1. AuBi (P6₃/mmc, hexagonal): HSE06 calculated Eg 0.00 eV
2. orthorhombic copper metagermanate, fluorine-on-oxygen substitution (F_O) (3-fold site), 1/18 substitution: rVV10 (remark: not the ground state) M_tot per cell 5 μB, maximum local spin moment 0.622 μB
3. In₆AlN₇ (R3m, rhombohedral), germanium-on-nitrogen substitution (Ge_N) (site 5 of 7), x_Ge = 14.3%: PBEsol (remark: doubtful) M_tot per cell 0.159 μB, maximum local spin moment 0.066 μB
4. Y₃Ag₂Al (P3̄m1, trigonal), (101̄0) face, 4.4 Å slab: rev-vdW-DF2 (remark: doubtful: it includes the strain energy of another functional's geometry) surface energy γ 1.24 J m-2